Computed values

Calculations on SnGe (F-43m) with DFT (PBEsol) yield a formation energy of 0.03 eV per atom.